DFT results

| formula | symmetry | functional | lowest optical phonon at the zone centre (negative if imaginary) [cm⁻¹] |
|---|---|---|---|
| AlCuPtZr | F4̄3m | EAM (force field) | 121.7 |
| Co₂CsP₂ | I4/mmm | DFT (PBEsol) | 75.63 |